Computed values

Ca3In4Y in Im-3m, no. 229 by r2SCAN → intrinsic resistivity at 300 K 19.0 micro-ohm cm
Bi4Pr5Te in R-3m, no. 166 by rev-vdW-DF2 (remark: 4f moments left out) → total magnetic moment per atom 0.00 μ_B/atom
theta-TaN in P-6m2, (10-10) surface by r2SCAN → surface energy σ 3.08 J m⁻²
MoRuV2 in Fm-3m, no. 225 by r2SCAN, from the Fermi surface → direction-averaged plasma frequency 3.91 eV